Task: estimate the LAK on r2SCAN geometries result for an O atom (bonded to 2 Ga and 1 Zn; 3.00 Å from the defect) at interstitial H (charge +1; as a hydroxyl; nearest metals In at 2.6 Å, Ga at 2.7 Å, Zn at 2.7 Å, Zn at 2.8 Å and Ga at 3.0 Å) in amorphous InGaZnO4 (remark: such values missed their lab check; a learned potential made the glass).
Answer: oxygen-17 quadrupolar coupling C_Q 4.77 MHz